First-principles data

## IrCuAl₂ (space group P4/mmm)
PET-OMAD-S (machine-learned potential) results
enthalpy of formation: -0.57 eV per atom